* GeSi3 (R3m): GFN1-xTB (tight binding) lowest optical phonon at the zone centre (negative if imaginary) 79.13 cm⁻¹
* In3GaSb4 (P-43m): DFT (PBE) (remark: doubtful) lowest optical phonon at the zone centre (negative if imaginary) 38.47 cm⁻¹
* InScN2 (I-42d): PET-MAD-S 1.6 (machine-learned potential) lowest optical phonon at the zone centre (negative if imaginary) 139.2 cm⁻¹
* Tl2ClBr (R-3m): DFT (PBEsol) lowest optical phonon at the zone centre (negative if imaginary) 34.72 cm⁻¹, mean electronic relative permittivity 5.027, long-wavelength refractive index (mean over directions) 2.242
* NaTaS3 (R3c): vdW-DF-cx lowest optical phonon at the zone centre (negative if imaginary) -43.68 cm⁻¹
* InAlN2 (P3m1), at 3 GPa: DFT (PBEsol) lowest optical phonon at the zone centre (negative if imaginary) 140.3 cm⁻¹
* InAlSb2 (R3m), +6.75% shear strain between [11-20] and [0001]: PET-OMat-S (machine-learned potential) lowest optical phonon at the zone centre (negative if imaginary) 37.17 cm⁻¹
* Co2Cu (I4/mcm): MACE-MPA-0 (machine-learned potential) lowest optical phonon at the zone centre (negative if imaginary) -32.68 cm⁻¹
* In2AlAs3 (I-4m2), -2% uniaxial strain along [110]: MACE-MPA-0 (machine-learned potential) lowest optical phonon at the zone centre (negative if imaginary) 55.13 cm⁻¹
* Ge-IV, at 2 GPa: Tersoff (force field) lowest optical phonon at the zone centre (negative if imaginary) 112.3 cm⁻¹
* B2 AuMg (Pm-3m), +1.2% uniaxial strain along [001]: EAM (force field) lowest optical phonon at the zone centre (negative if imaginary) 254.0 cm⁻¹
* WS3 (P4/nmm): DFT (PBEsol) lowest optical phonon at the zone centre (negative if imaginary) -90.51 cm⁻¹
* alpha-NaH2N (Fddd), +4.5% uniaxial strain along [001]: DFT (PBEsol) lowest optical phonon at the zone centre (negative if imaginary) -31.26 cm⁻¹, mean electronic relative permittivity 2.586, long-wavelength refractive index (mean over directions) 1.608
* InGaAs2 (P3m1): DFT (PBEsol) lowest optical phonon at the zone centre (negative if imaginary) 42.81 cm⁻¹
* NbSi (Cmmm): DFT (PBEsol) lowest optical phonon at the zone centre (negative if imaginary) -75.11 cm⁻¹
* cubic K2SiF6 (Fm-3m), +1.6% uniaxial strain along [001], other dimensions held: DFT (PBE) lowest optical phonon at the zone centre (negative if imaginary) 24.13 cm⁻¹, mean electronic relative permittivity 1.843, long-wavelength refractive index (mean over directions) 1.358, birefringence (extraordinary less ordinary index) 0.001 [lab value: unstrained K2SiF6 (Fm-3m): refractive index = 1.339 (single crystal, at 589 nm, 298 K)]
* SiO2 (P6222): rigid-ion Morse (force field) lowest optical phonon at the zone centre (negative if imaginary) -75.83 cm⁻¹
* TiMoN2 (P-6m2), at 6 GPa: PET-OMat-S (machine-learned potential) lowest optical phonon at the zone centre (negative if imaginary) 246.3 cm⁻¹
* NbS2 (P-3m1): PBE+D3(BJ) lowest optical phonon at the zone centre (negative if imaginary) 232.7 cm⁻¹
* PbSnO2, 2D form, +4% biaxial strain in its plane: PET-MAD-S 1.6 (machine-learned potential) lowest optical phonon at the zone centre (negative if imaginary) 88.77 cm⁻¹
* SiGe3 (P-4m2), +3.6% biaxial strain in the (001) plane, other dimensions held: Tersoff (force field) lowest optical phonon at the zone centre (negative if imaginary) 162.1 cm⁻¹
* CsAu3Se2 (P-3m1), -2.25% biaxial strain in the (10-10) plane: r2SCAN meta-GGA lowest optical phonon at the zone centre (negative if imaginary) 36.32 cm⁻¹
* La2CoTiO6 (P4/mmm): MACE-MPA-0 (machine-learned potential) lowest optical phonon at the zone centre (negative if imaginary) -96.14 cm⁻¹
* TiN, +1.5% uniaxial strain along [111]: DFT (PBEsol) lowest optical phonon at the zone centre (negative if imaginary) 523.0 cm⁻¹
* MgZnSe2 (P3m1), +2.25% uniaxial strain along [11-20]: r2SCAN meta-GGA lowest optical phonon at the zone centre (negative if imaginary) 55.69 cm⁻¹
* graphite (C) (P63/mmc), -2.4% biaxial strain in the (0001) plane: rev-vdW-DF2 lowest optical phonon at the zone centre (negative if imaginary) 47.44 cm⁻¹
* Si-XII: PET-MAD-S 1.6 (machine-learned potential) lowest optical phonon at the zone centre (negative if imaginary) 142.8 cm⁻¹
* Pd4Au3Ag2In3 (P-3m1): PET-OMat-S (machine-learned potential) lowest optical phonon at the zone centre (negative if imaginary) 29.30 cm⁻¹
* Zn3SSe2 (I-4m2), -3% uniaxial strain along [001], other dimensions held: DFT (PBEsol) lowest optical phonon at the zone centre (negative if imaginary) 62.60 cm⁻¹
* MoWTe4, sheet: DFT-LDA lowest optical phonon at the zone centre (negative if imaginary) 74.87 cm⁻¹
* HfS3 (P21/m), +1.5% biaxial strain in the (001) plane: PBE+D3(BJ) lowest optical phonon at the zone centre (negative if imaginary) 69.95 cm⁻¹
* RbO (Immm): r2SCAN meta-GGA lowest optical phonon at the zone centre (negative if imaginary) 91.26 cm⁻¹